When a free pair of neutral iron and lanthanum atoms (lowest electronic state found, classical scattering, repulsive part of the potential, vs. center-of-mass energy) is calculated with scalar-relativistic CCSD(T) (remark: not checked against measurements; less sure, as one determinant describes the pair poorly), the cross section for momentum transfer at an energy of 100 eV is 4.01 Å², the cross section for momentum transfer at an energy of 300 eV is 2.66 Å² and the cross section for momentum transfer at an energy of 1000 eV is 1.52 Å².

We ran scalar-relativistic ωB97M-V on a free pair of neutral iodine and cesium atoms (lowest electronic state found, classical scattering, repulsive part of the potential, vs. center-of-mass energy) (remark: not checked against measurements) and found that its cross section for momentum transfer at an energy of 100 eV is 6.82 Å², its cross section for momentum transfer at an energy of 300 eV is 4.10 Å², its cross section for momentum transfer at an energy of 1000 eV is 2.21 Å² and its cross section for momentum transfer at an energy of 3000 eV is 1.16 Å².